The (1 0 0) surface plane of tetragonal Cd₂HgSSe₂ (space group #119) (4.3-Å-thick slab) was studied in DFT-r2SCAN, where its electron affinity equals 3.86 eV.
A neutral O interstitial in HfZr4C5 (space group C2/m) (30-atom cell, from the pure elements) was studied in DFT-PBEsol, where its formation energy equals 0.54 eV.
Within PET-OMat-S (machine-learned potential), Ti2Co3Al (space group Cmmm) (remark: without LO-TO splitting) is found to have a highest zone-center phonon of 334 cm-1.
Within SOGGA, the (101̄0) surface plane of trigonal RhCo₃Pt₂ (space group #164) (9.2-Å-thick slab) is found to have a magnetic moment of 1.18 μB/atom.
Substitutional arsenic on the oxygen site (AsO) (site 1 of 4) in monoclinic Ba₂MgO₃ (space group #15) (on 1 of 12 sublattice sites) was studied in DFT (LDA), where its calculated widest gap near the Fermi level equals 1.272 eV and its calculated gap between filled and empty levels equals 0.000 eV.
Within MS1, cubic Ag₄TaNb₃O₁₂ (space group #229) (remark: doubtful: it includes the strain energy of another functional's geometry) is found to have an energy of mixing from AgTaO3 and AgNbO3 in the Pm-3m structure of 0.095 meV/atom.
Substitutional yttrium on the lutetium site (YLu) in trigonal LuPdSn (space group #157) (on 1 of 9 sublattice sites) was studied in DFT-r2SCAN, where its lattice constant a equals 7.453 Å, its lattice constant c equals 3.912 Å, its mean distance from the doped site to its 11 nearest neighbours equals 3.161 Å and its change in volume per atom equals 0.505 %.
tetragonal Ir₂NiO₆ (space group #136) was studied in BEEF-vdW, where its density of states within about 0.4 eV of the Fermi level equals 0.567 states/eV per atom, its spin polarisation near the Fermi level equals 20.67 % and its largest spin moment on one atom equals 1.110 μB.